Relaxed structures from a DFT study of these cases:
- a Ga vacancy with added H near the interface of Al2O3 on GaN(0001)
- a Ga vacancy near the interface of Al2O3 on GaN(0001)

They can include metastable forms and reference structures, such as a clean host or a free molecule. Learned potentials proposed many of the starting structures, and made any amorphous part.

A periodic cell (Al52Ga74H5N75O79), relaxed in r2SCAN:
285
Lattice="11.4785 0 0 -0.4415 11.47 0 -0.3313 -0.3754 23.6772" pbc="T T T"
N 7.862 5.503 0.038
N 0.794 10.093 0.03
N 8.74 2.463 0.106
N 2.526 4.013 0.079
N 10.954 4.793 0.12
N 6.962 8.557 0.146
N 6.539 0.178 0.225
N 0.336 1.695 0.183
N 4.749 6.269 0.166
N 1.685 7.068 0.247
N 3.905 9.37 0.187
N 10.046 7.837 0.286
N 9.153 10.893 0.279
Ga 5.161 1.489 0.669
Ga 2.159 2.201 0.695
Ga 7.356 3.743 0.673
Ga 2.544 10.633 0.739
Ga 8.299 0.738 0.844
Ga 10.474 3.016 0.764
Ga 4.312 4.474 0.751
Ga 1.224 5.25 0.8
Ga 9.577 6.009 0.802
Ga 6.556 6.755 0.771
Ga 3.482 7.578 0.815
Ga 0.342 8.363 0.826
Ga 5.671 9.834 0.822
Ga 10.965 11.343 0.788
Ga 8.683 9.086 0.879
N 5.187 1.45 2.658
N 2.114 2.213 2.663
N 10.501 2.983 2.714
N 7.397 3.736 2.673
N 4.307 4.497 2.713
N 1.227 5.273 2.742
N 6.53 6.793 2.731
N 2.54 10.63 2.704
N 10.952 11.384 2.729
N 8.285 0.701 2.769
N 9.613 6.022 2.751
N 3.437 7.569 2.751
N 0.353 8.338 2.76
N 8.721 9.094 2.798
N 5.65 9.862 2.758
Ga 3.433 0.948 3.331
Ga 0.355 1.708 3.345
Ga 5.641 3.222 3.331
Ga 6.508 0.192 3.364
Ga 8.728 2.49 3.367
Ga 2.547 3.986 3.359
Ga 10.942 4.758 3.387
Ga 7.841 5.506 3.361
Ga 4.762 6.28 3.358
Ga 1.671 7.055 3.392
Ga 10.058 7.812 3.387
Ga 6.956 8.574 3.404
Ga 3.87 9.363 3.363
Ga 0.791 10.12 3.391
Ga 9.175 10.889 3.384
N 6.514 0.186 5.314
N 3.424 0.948 5.291
N 0.352 1.709 5.294
N 8.742 2.472 5.324
N 5.644 3.23 5.293
N 2.539 3.995 5.319
N 10.944 4.757 5.341
N 7.85 5.521 5.313
N 4.756 6.296 5.312
N 1.662 7.055 5.338
N 10.061 7.815 5.332
N 6.961 8.591 5.346
N 3.864 9.361 5.315
N 0.777 10.117 5.336
N 9.172 10.88 5.322
Ga 5.185 1.453 5.946
Ga 4.314 4.505 5.926
Ga 2.54 10.639 5.936
Ga 11.378 -0.071 5.981
Ga 8.29 0.681 5.96
Ga 2.101 2.21 5.967
Ga 10.513 2.966 5.977
Ga 7.41 3.74 5.95
Ga 1.224 5.276 5.993
Ga 9.614 6.035 5.969
Ga 6.529 6.798 5.951
Ga 3.428 7.574 5.954
Ga 0.339 8.343 6.009
Ga 8.744 9.095 5.969
Ga 5.632 9.873 5.958
N 11.284 0.029 7.862
N 8.273 0.669 7.912
N 5.167 1.451 7.895
N 2.1 2.211 7.931
N 10.519 2.969 7.938
N 7.415 3.736 7.9
N 4.316 4.512 7.871
N 9.601 6.019 7.919
N 6.539 6.812 7.895
N 3.427 7.574 7.904
N 0.317 8.201 7.913
N 8.757 9.087 7.92
N 5.623 9.879 7.907
N 2.591 10.657 7.883
N 1.222 5.267 7.965
H 1.659 10.375 8.206
Ga 8.742 2.445 8.536
Ga 5.637 3.232 8.504
Ga 2.576 3.983 8.549
Ga 4.769 6.3 8.492
Ga 6.977 8.616 8.515
Ga 6.503 0.2 8.558
Ga 3.419 0.953 8.6
Ga 0.361 1.657 8.627
Ga 10.911 4.763 8.584
Ga 7.84 5.527 8.559
Ga 1.68 7.085 8.603
Ga 10.076 7.809 8.601
Ga 3.865 9.348 8.553
Ga 9.214 10.87 8.568
N 5.631 3.248 10.429
N 4.781 6.318 10.414
N 6.993 8.659 10.447
N 6.483 0.245 10.505
N 3.397 0.914 10.547
N 8.74 2.446 10.475
N 2.604 3.964 10.509
N 7.812 5.524 10.52
N 3.858 9.369 10.487
N 9.21 10.879 10.516
N 0.35 1.635 10.621
N 10.878 4.739 10.557
N 1.703 7.012 10.576
N 10.065 7.738 10.551
N 0.811 9.972 10.823
Ga 7.392 3.711 11.048
Ga 1.227 5.203 11.011
Ga 10.475 2.922 11.136
Ga 4.379 4.553 11.07
Ga 6.514 6.863 11.07
Ga 3.488 7.581 11.099
Ga 8.78 9.103 11.094
Ga 5.641 9.915 11.058
Ga 8.28 0.663 11.17
Ga 5.145 1.518 11.175
Ga 2.123 2.203 11.214
Ga 2.545 10.598 11.234
Ga 9.531 6.01 11.277
Ga 0.334 8.204 11.285
Ga -0.517 11.268 11.255
H 8.313 0.611 12.705
O 1.103 5.019 12.844
O 6.596 7.373 12.835
O 4.794 1.949 12.943
O 7.318 3.37 12.875
O 4.775 4.78 12.912
O 3.888 7.5 12.898
O 9.085 8.963 12.926
O 5.363 9.976 12.878
O 1.834 2.449 13.054
O 10.39 2.998 13.077
O 9.037 6.123 13.139
O -0.246 10.731 13.1
O 2.594 10.862 13.127
O 0.215 7.833 13.201
Al 5.605 3.316 13.742
Al 8.154 7.668 13.663
Al 0.501 3.582 13.793
Al 5.312 8.36 13.809
Al 8.727 2.899 13.882
Al 4.027 6.055 13.926
Al 4.206 10.865 13.936
Al 0.837 6.362 13.954
Al 10.58 9.196 14.077
Al 1.152 11.163 14.317
Al 2.837 2.419 14.54
O 8.642 1.328 14.749
O -0.297 5.221 14.832
O 2.429 6.192 14.77
Al 9.337 5.728 14.919
O 6.974 8.609 14.855
O 5.517 0.473 15.012
O 4.113 3.618 14.998
O 4.275 9.404 14.978
O 5.091 6.842 15.065
O 9.646 7.619 15.109
O 0.401 0.799 15.153
O 6.639 2.979 15.23
O 8.973 4.007 15.188
O 0.72 9.649 15.239
O 9.445 10.242 15.217
O 3.011 0.78 15.264
Al 10.134 0.502 15.364
O 1.348 3.159 15.368
Al 7.011 1.174 15.589
O 7.532 5.935 15.66
Al 7.962 9.635 15.944
Al 6.505 7.311 16.131
Al 7.46 4.216 16.294
Al 4.482 0.847 16.503
Al 2.418 6.494 16.516
Al 0.621 1.969 16.632
Al -0.161 5.052 16.633
O 7.246 11.089 16.552
Al 4.346 3.973 16.729
Al 4.072 9.156 16.667
O 10.322 1.427 16.844
O 2.582 8.221 16.846
O 0.745 6.481 16.907
Al 0.981 9.121 16.893
O 9.73 5.821 16.966
Al 9.624 7.607 17.023
O 7.972 8.27 17.089
O 6.14 1.438 17.206
O 3.816 2.382 17.291
O 5.923 4.529 17.374
O 3.233 5.222 17.422
O 5.328 8.05 17.352
O 10.774 8.901 17.435
O -0.029 3.542 17.514
O 3.971 10.754 17.458
O 8.501 3.816 17.778
Al 9.565 2.459 18.026
Al 7.144 0.368 18.075
O 1.5 1.391 18.113
O 1.558 9.865 18.479
Al 9.06 5.358 18.698
O 8.49 1.188 18.756
Al 3.308 2.331 18.98
O 9.699 7.227 19.004
Al 5.07 7.679 19.067
Al 10.265 9.302 19.117
Al 1.526 -0.014 19.209
Al 5.893 4.643 19.203
O 5.902 10.796 19.249
O 2.131 3.68 19.348
O 8.676 10.123 19.35
O -0.635 11.019 19.313
Al 0.306 3.467 19.39
Al 2.925 5.324 19.375
O 4.647 6.014 19.428
O 3.745 8.816 19.422
Al 4.086 10.657 19.357
O 10.559 2.195 19.51
O 10.706 4.96 19.453
O 1.674 6.647 19.461
O 3.394 0.612 19.6
Al 9.856 0.5 19.678
O 4.81 3.278 19.677
O 7.535 5.213 19.707
Al 1.942 8.451 19.651
Al -0.194 6.669 19.815
O 6.498 8.095 19.938
Al 7.108 9.689 19.864
O 0.114 8.507 20.079
O 1.578 -0.273 21.137
O 6.729 2.089 21.343
O 0.534 3.623 21.313
O 3.042 5.14 21.303
O 3.976 10.626 21.323
O 9.317 0.631 21.41
O 3.401 2.292 21.549
O 5.806 4.777 21.534
O 2.038 8.657 21.471
Al 5.239 2.945 21.559
O 8.961 3.861 21.579
O 10.786 6.322 21.557
O 7.235 9.762 21.634
Al 3.164 0.463 21.675
Al 7.602 5.136 21.651
O 8.021 6.924 21.725
O 4.826 7.647 21.742
O 10.022 9.266 21.735
Al 0.473 9.597 21.761
Al 8.346 2.136 21.895
Al 2.232 3.648 21.869
Al 10.607 4.523 21.915
Al 6.629 8.072 21.887
Al 4.476 5.901 21.981
Al 3.663 9.009 22.011
Al 9.629 7.529 22.139
Al 8.759 10.48 22.139
H -0.016 1.301 22.839
H 6.242 -0.227 22.881
H 1.35 6.717 22.904
N 3.093 0.517 23.647
N 5.26 2.872 23.648

A periodic cell (Al52Ga74H5N75O79, charge +1, net moment 1 μB), relaxed in r2SCAN:
285
Lattice="11.4785 0 0 -0.4415 11.47 0 -0.3313 -0.3754 23.6772" pbc="T T T"
N 7.862 5.502 0.039
N 0.794 10.092 0.035
N 8.74 2.463 0.106
N 2.526 4.012 0.075
N 10.953 4.792 0.121
N 6.963 8.557 0.148
N 6.54 0.177 0.223
N 0.335 1.693 0.184
N 4.75 6.268 0.165
N 1.684 7.067 0.248
N 3.906 9.369 0.187
N 10.046 7.836 0.292
N 9.154 10.893 0.284
Ga 5.162 1.49 0.661
Ga 2.159 2.201 0.686
Ga 7.355 3.743 0.667
Ga 4.312 4.473 0.745
Ga 2.546 10.632 0.733
Ga 8.298 0.739 0.84
Ga 10.473 3.016 0.758
Ga 1.224 5.247 0.793
Ga 9.576 6.008 0.798
Ga 6.555 6.754 0.767
Ga 3.482 7.575 0.807
Ga 0.343 8.361 0.826
Ga 5.672 9.833 0.816
Ga 10.966 11.343 0.786
Ga 8.683 9.086 0.877
N 5.189 1.45 2.655
N 2.112 2.213 2.659
N 10.5 2.982 2.713
N 7.396 3.735 2.672
N 4.307 4.496 2.711
N 1.227 5.27 2.739
N 6.53 6.792 2.73
N 3.437 7.565 2.748
N 2.542 10.63 2.705
N 10.953 11.383 2.736
N 8.284 0.7 2.77
N 9.612 6.021 2.751
N 0.355 8.336 2.768
N 8.722 9.093 2.802
N 5.652 9.861 2.755
Ga 3.434 0.951 3.316
Ga 0.355 1.712 3.334
Ga 5.641 3.222 3.323
Ga 4.763 6.277 3.35
Ga 3.874 9.358 3.348
Ga 6.506 0.192 3.357
Ga 8.726 2.491 3.36
Ga 2.549 3.985 3.35
Ga 10.942 4.756 3.378
Ga 7.84 5.504 3.353
Ga 1.675 7.047 3.382
Ga 10.056 7.807 3.378
Ga 6.955 8.572 3.397
Ga 0.796 10.119 3.377
Ga 9.171 10.889 3.374
N 6.513 0.184 5.313
N 3.424 0.954 5.279
N 0.351 1.71 5.296
N 8.741 2.472 5.322
N 5.643 3.23 5.29
N 2.539 3.991 5.316
N 10.942 4.755 5.338
N 7.849 5.52 5.31
N 4.757 6.295 5.309
N 1.663 7.048 5.338
N 10.063 7.812 5.335
N 6.965 8.59 5.345
N 3.87 9.353 5.303
N 0.783 10.113 5.347
N 9.175 10.881 5.326
Ga 11.384 -0.07 5.921
Ga 8.284 0.684 5.947
Ga 5.184 1.455 5.936
Ga 7.407 3.74 5.943
Ga 4.315 4.504 5.918
Ga 6.529 6.796 5.942
Ga 3.431 7.569 5.942
Ga 5.633 9.871 5.948
Ga 2.553 10.64 5.902
Ga 2.104 2.21 5.959
Ga 10.507 2.97 5.967
Ga 1.224 5.265 5.981
Ga 9.609 6.026 5.958
Ga 0.343 8.323 5.954
Ga 8.744 9.093 5.961
N 2.756 10.708 7.825
N 11.235 0.081 7.85
N 8.28 0.671 7.907
N 5.174 1.46 7.89
N 2.097 2.215 7.932
N 10.514 2.963 7.936
N 7.416 3.74 7.896
N 4.312 4.515 7.866
N 9.607 6.026 7.914
N 6.541 6.811 7.891
N 3.422 7.572 7.901
N 0.332 8.266 7.923
N 8.764 9.086 7.92
N 5.632 9.878 7.904
N 1.214 5.271 7.96
H 0.548 9.207 8.259
Ga 8.734 2.453 8.538
Ga 5.637 3.246 8.501
Ga 2.574 3.994 8.544
Ga 4.772 6.297 8.489
Ga 6.976 8.605 8.514
Ga 6.498 0.203 8.553
Ga 3.421 0.982 8.611
Ga 0.368 1.719 8.649
Ga 10.903 4.76 8.583
Ga 7.842 5.525 8.555
Ga 1.694 7.046 8.598
Ga 10.04 7.782 8.606
Ga 3.878 9.329 8.563
Ga 9.151 10.861 8.588
N 5.629 3.254 10.424
N 4.779 6.323 10.411
N 6.993 8.662 10.444
N 6.477 0.246 10.499
N 8.736 2.447 10.475
N 2.601 3.971 10.507
N 7.812 5.528 10.517
N 3.847 9.371 10.491
N 9.204 10.881 10.522
N 3.391 0.923 10.552
N 0.346 1.648 10.628
N 10.874 4.744 10.556
N 1.695 7.023 10.572
N 10.066 7.742 10.55
N 0.795 9.991 10.923
Ga 1.224 5.203 11.018
Ga 10.461 2.937 11.15
Ga 7.388 3.717 11.051
Ga 4.379 4.557 11.073
Ga 6.512 6.863 11.074
Ga 3.488 7.579 11.107
Ga 8.774 9.102 11.109
Ga 5.642 9.916 11.061
Ga 8.263 0.673 11.179
Ga 5.15 1.527 11.174
Ga 2.128 2.218 11.23
Ga -0.115 -0.152 11.289
Ga 9.524 6.006 11.288
Ga 0.319 8.167 11.325
Ga 2.58 10.62 11.262
H 8.311 0.589 12.709
O 1.098 5.021 12.846
O 6.603 7.38 12.833
O 4.797 1.95 12.937
O 7.316 3.369 12.871
O 4.778 4.781 12.91
O 3.891 7.501 12.9
O 9.096 8.958 12.929
O 5.362 9.978 12.876
O 1.831 2.451 13.06
O 10.384 2.998 13.078
O 9.043 6.124 13.142
O -0.214 10.711 13.077
O 2.603 10.859 13.135
O 0.222 7.824 13.212
Al 5.603 3.315 13.747
Al 8.157 7.668 13.675
Al 0.493 3.586 13.805
Al 5.318 8.361 13.816
Al 8.717 2.904 13.893
Al 4.035 6.055 13.93
Al 4.215 10.867 13.947
Al 0.844 6.352 13.975
Al 10.581 9.184 14.106
Al 1.162 11.166 14.338
Al 2.832 2.421 14.552
O 8.639 1.327 14.744
O -0.292 5.209 14.836
O 2.44 6.184 14.771
Al 9.342 5.729 14.931
O 6.979 8.614 14.854
O 5.516 0.485 15.015
O 4.115 3.616 14.997
O 4.285 9.408 14.983
O 0.392 0.797 15.146
O 5.1 6.846 15.062
O 9.656 7.625 15.109
O 6.647 2.982 15.226
O 8.975 4.009 15.193
O 0.713 9.644 15.237
O 9.444 10.248 15.212
O 3.007 0.774 15.263
Al 10.127 0.508 15.375
O 1.348 3.155 15.371
Al 7.013 1.178 15.596
O 7.538 5.942 15.654
Al 7.963 9.641 15.948
Al 6.51 7.315 16.137
Al 7.459 4.222 16.297
Al 4.484 0.851 16.513
Al 2.426 6.5 16.517
Al 0.619 1.974 16.638
Al -0.154 5.062 16.643
O 7.251 11.097 16.555
Al 4.344 3.976 16.732
Al 4.079 9.161 16.673
O 10.32 1.444 16.843
O 2.589 8.226 16.839
O 0.743 6.509 16.875
Al 0.98 9.108 16.896
O 9.733 5.824 16.961
Al 9.625 7.609 17.036
O 7.973 8.272 17.087
O 6.142 1.444 17.21
O 3.813 2.384 17.289
O 5.922 4.535 17.371
O 3.227 5.222 17.422
O 5.331 8.05 17.354
O 10.769 8.91 17.435
O -0.012 3.553 17.518
O 3.974 10.758 17.461
O 8.5 3.822 17.779
Al 9.557 2.462 18.034
Al 7.143 0.371 18.081
O 1.502 1.388 18.108
O 1.556 9.86 18.477
Al 9.059 5.361 18.702
O 8.49 1.191 18.761
Al 3.311 2.332 18.983
O 9.698 7.226 19
Al 5.072 7.68 19.071
Al 10.269 9.312 19.119
Al 1.529 -0.015 19.206
Al 5.893 4.646 19.203
O 5.903 10.797 19.251
O -0.633 11.026 19.313
Al 0.308 3.47 19.393
O 2.133 3.679 19.355
Al 2.924 5.327 19.378
O 4.646 6.015 19.428
O 3.745 8.816 19.423
O 8.677 10.126 19.353
Al 4.089 10.658 19.363
O 10.56 2.2 19.509
O 10.706 4.964 19.453
O 1.669 6.648 19.45
O 3.393 0.611 19.6
Al 9.858 0.504 19.683
O 4.812 3.277 19.673
O 7.534 5.216 19.707
Al 1.941 8.451 19.653
Al -0.197 6.672 19.82
O 6.501 8.097 19.939
Al 7.11 9.692 19.868
O 0.111 8.509 20.081
O 1.579 -0.275 21.137
O 6.729 2.085 21.343
O 0.533 3.625 21.314
O 3.039 5.145 21.303
O 3.976 10.626 21.324
O 9.32 0.633 21.415
O 3.403 2.292 21.549
O 5.805 4.776 21.532
O 2.037 8.653 21.473
Al 5.24 2.944 21.554
O 8.96 3.861 21.579
Al 7.602 5.136 21.649
O 10.785 6.324 21.56
O 7.237 9.763 21.638
Al 3.164 0.463 21.672
O 8.022 6.925 21.728
O 4.828 7.648 21.742
O 10.024 9.267 21.741
Al 0.473 9.597 21.761
Al 8.345 2.136 21.893
Al 2.233 3.649 21.862
Al 10.605 4.524 21.914
Al 6.631 8.072 21.886
Al 4.477 5.901 21.977
Al 3.663 9.008 22.008
Al 9.629 7.531 22.142
Al 8.76 10.481 22.141
H -0.02 1.296 22.84
H 6.245 -0.227 22.879
H 1.347 6.718 22.905
N 3.093 0.517 23.647
N 5.26 2.871 23.647

A periodic cell (Al52Ga74H5N75O79, charge +1, net moment 1 μB), relaxed in r2SCAN:
285
Lattice="11.4785 0 0 -0.4415 11.47 0 -0.3313 -0.3754 23.6772" pbc="T T T"
N 7.861 5.502 0.038
N 0.794 10.093 0.035
N 8.74 2.463 0.108
N 2.526 4.011 0.075
N 10.953 4.791 0.12
N 6.963 8.557 0.148
N 6.54 0.178 0.225
N 0.335 1.693 0.186
N 4.75 6.268 0.164
N 1.684 7.066 0.247
N 3.906 9.37 0.186
N 10.045 7.837 0.292
N 9.154 10.894 0.284
Ga 5.162 1.49 0.662
Ga 2.158 2.201 0.689
Ga 7.355 3.743 0.668
Ga 4.312 4.473 0.744
Ga 2.546 10.632 0.733
Ga 8.299 0.739 0.843
Ga 10.473 3.015 0.761
Ga 1.224 5.246 0.792
Ga 9.575 6.007 0.796
Ga 6.555 6.754 0.766
Ga 3.483 7.575 0.805
Ga 0.343 8.361 0.824
Ga 5.672 9.834 0.816
Ga 10.966 11.343 0.789
Ga 8.682 9.088 0.877
N 5.188 1.45 2.655
N 2.11 2.212 2.662
N 10.5 2.98 2.716
N 7.395 3.735 2.672
N 4.306 4.496 2.711
N 1.226 5.268 2.737
N 9.611 6.019 2.749
N 6.53 6.793 2.73
N 3.438 7.565 2.745
N 2.542 10.629 2.705
N 10.953 11.382 2.739
N 8.285 0.699 2.773
N 0.354 8.335 2.766
N 8.72 9.096 2.802
N 5.652 9.862 2.756
Ga 3.433 0.951 3.317
Ga 0.353 1.71 3.342
Ga 5.64 3.222 3.323
Ga 4.763 6.277 3.349
Ga 3.874 9.358 3.348
Ga 6.505 0.192 3.358
Ga 8.725 2.492 3.361
Ga 2.548 3.983 3.35
Ga 10.941 4.756 3.378
Ga 7.839 5.504 3.353
Ga 1.677 7.045 3.375
Ga 10.053 7.807 3.371
Ga 6.955 8.573 3.397
Ga 0.796 10.118 3.378
Ga 9.172 10.89 3.382
N 6.512 0.185 5.314
N 3.423 0.953 5.28
N 0.347 1.704 5.307
N 8.739 2.474 5.323
N 5.642 3.23 5.29
N 2.538 3.99 5.316
N 10.942 4.757 5.339
N 7.847 5.521 5.309
N 4.757 6.295 5.309
N 1.668 7.044 5.328
N 10.056 7.812 5.326
N 6.965 8.591 5.346
N 3.871 9.352 5.304
N 0.782 10.114 5.347
N 9.178 10.885 5.336
Ga 11.38 -0.069 5.942
Ga 5.183 1.455 5.936
Ga 7.405 3.742 5.942
Ga 4.314 4.504 5.918
Ga 6.529 6.797 5.943
Ga 3.432 7.569 5.942
Ga 0.343 8.324 5.934
Ga 5.632 9.872 5.949
Ga 2.553 10.638 5.904
Ga 8.282 0.687 5.95
Ga 2.103 2.209 5.96
Ga 10.505 2.972 5.969
Ga 1.224 5.266 5.98
Ga 9.608 6.029 5.956
Ga 8.743 9.094 5.962
N 2.756 10.707 7.827
N 11.351 -0.036 7.906
N 8.288 0.671 7.909
N 5.175 1.46 7.89
N 2.092 2.209 7.932
N 10.515 2.957 7.936
N 7.414 3.74 7.896
N 4.311 4.515 7.867
N 9.599 6.019 7.914
N 6.54 6.814 7.892
N 3.427 7.572 7.901
N 0.291 8.103 7.867
N 8.762 9.093 7.921
N 5.632 9.882 7.905
N 1.215 5.262 7.96
H 0.117 10.749 8.232
Ga 8.732 2.454 8.538
Ga 5.636 3.245 8.502
Ga 2.576 3.986 8.546
Ga 4.774 6.297 8.49
Ga 6.975 8.61 8.515
Ga 6.505 0.207 8.552
Ga 3.423 0.982 8.611
Ga 0.353 1.706 8.635
Ga 10.9 4.753 8.58
Ga 7.833 5.524 8.558
Ga 1.711 7.041 8.61
Ga 10.019 7.782 8.616
Ga 3.878 9.331 8.564
Ga 9.161 10.874 8.579
N 5.627 3.255 10.425
N 4.778 6.323 10.412
N 6.992 8.664 10.446
N 6.477 0.249 10.5
N 8.734 2.451 10.476
N 2.6 3.971 10.506
N 7.81 5.529 10.519
N 3.848 9.371 10.492
N 9.204 10.885 10.518
N 3.39 0.923 10.551
N 0.342 1.647 10.622
N 10.872 4.745 10.555
N 1.698 7.022 10.578
N 10.061 7.745 10.555
N 0.794 9.993 10.917
Ga 1.222 5.202 11.018
Ga 10.461 2.938 11.148
Ga 7.386 3.717 11.052
Ga 4.378 4.558 11.075
Ga 6.511 6.865 11.075
Ga 3.491 7.582 11.111
Ga 8.772 9.108 11.11
Ga 5.642 9.919 11.062
Ga 8.264 0.675 11.178
Ga 5.147 1.528 11.177
Ga 2.123 2.216 11.225
Ga -0.118 -0.149 11.292
Ga 9.523 6.006 11.289
Ga 0.318 8.169 11.32
Ga 2.579 10.62 11.26
H 8.317 0.596 12.709
O 1.098 5.02 12.845
O 6.603 7.381 12.835
O 4.789 1.953 12.94
O 7.314 3.368 12.872
O 4.78 4.783 12.91
O 3.892 7.504 12.903
O 9.095 8.961 12.93
O 5.362 9.981 12.877
O 1.829 2.448 13.054
O 10.385 2.998 13.077
O 9.043 6.125 13.143
O -0.213 10.709 13.075
O 2.602 10.857 13.134
O 0.222 7.823 13.207
Al 5.603 3.316 13.749
Al 8.157 7.669 13.675
Al 0.494 3.583 13.804
Al 5.319 8.364 13.818
Al 8.717 2.903 13.892
Al 4.037 6.056 13.931
Al 4.214 10.869 13.949
Al 0.844 6.352 13.973
Al 10.581 9.182 14.106
Al 1.163 11.164 14.337
Al 2.837 2.417 14.543
O 8.64 1.327 14.744
O -0.291 5.209 14.836
O 2.44 6.185 14.77
Al 9.343 5.729 14.931
O 6.979 8.615 14.855
O 5.518 0.486 15.014
O 4.116 3.616 14.996
O 4.286 9.41 14.984
O 0.394 0.794 15.146
O 5.1 6.848 15.064
O 9.656 7.626 15.108
O 6.647 2.983 15.227
O 8.974 4.01 15.191
O 0.713 9.64 15.235
O 9.446 10.249 15.212
O 3.011 0.772 15.259
Al 10.128 0.508 15.376
O 1.352 3.152 15.366
Al 7.015 1.179 15.596
O 7.539 5.943 15.655
Al 7.964 9.641 15.948
Al 6.511 7.316 16.139
Al 7.459 4.223 16.297
Al 4.486 0.851 16.512
Al 2.427 6.502 16.515
Al 0.622 1.976 16.636
Al -0.152 5.066 16.643
O 7.252 11.097 16.556
Al 4.343 3.976 16.731
Al 4.08 9.162 16.675
O 10.322 1.449 16.841
O 2.592 8.227 16.84
O 0.743 6.517 16.87
Al 0.979 9.104 16.895
O 9.735 5.824 16.961
Al 9.625 7.61 17.036
O 7.974 8.273 17.087
O 6.144 1.444 17.21
O 3.814 2.384 17.288
O 5.922 4.536 17.37
O 3.225 5.222 17.421
O 5.332 8.052 17.355
O 10.768 8.911 17.435
O -0.004 3.558 17.516
O 3.976 10.76 17.462
O 8.501 3.823 17.778
Al 9.556 2.462 18.034
Al 7.143 0.371 18.081
O 1.504 1.388 18.108
O 1.556 9.859 18.476
Al 9.06 5.362 18.702
O 8.491 1.19 18.761
Al 3.31 2.332 18.981
O 9.698 7.225 19
Al 5.072 7.681 19.072
Al 10.27 9.314 19.118
Al 1.53 -0.015 19.205
Al 5.893 4.645 19.202
O 5.904 10.798 19.253
O -0.632 11.027 19.312
Al 0.309 3.471 19.391
O 2.135 3.679 19.355
Al 2.923 5.327 19.378
O 4.645 6.015 19.427
O 1.668 6.649 19.45
O 3.745 8.817 19.424
O 8.678 10.127 19.355
Al 4.089 10.659 19.364
O 10.56 2.201 19.506
O 10.707 4.965 19.452
O 3.393 0.611 19.6
Al 9.859 0.506 19.683
O 4.813 3.276 19.672
O 7.534 5.216 19.707
Al 1.941 8.452 19.653
Al -0.198 6.672 19.821
O 6.5 8.097 19.94
Al 7.111 9.692 19.868
O 0.111 8.509 20.081
O 1.579 -0.275 21.137
O 6.729 2.084 21.344
O 0.533 3.625 21.313
O 3.039 5.145 21.302
O 3.976 10.627 21.325
O 9.322 0.634 21.415
O 3.404 2.292 21.549
O 5.805 4.775 21.531
O 2.037 8.653 21.473
Al 5.24 2.944 21.554
O 8.959 3.861 21.579
Al 7.601 5.136 21.648
O 10.784 6.323 21.56
O 7.238 9.764 21.639
Al 3.163 0.463 21.672
O 8.021 6.924 21.728
O 4.828 7.647 21.742
O 10.024 9.268 21.742
Al 0.473 9.597 21.762
Al 8.345 2.136 21.895
Al 2.233 3.648 21.861
Al 10.605 4.523 21.913
Al 6.631 8.072 21.886
Al 4.477 5.9 21.977
Al 3.663 9.008 22.008
Al 9.628 7.531 22.142
Al 8.761 10.482 22.142
H -0.02 1.296 22.842
H 6.246 -0.227 22.88
H 1.347 6.717 22.904
N 3.092 0.517 23.648
N 5.26 2.871 23.647
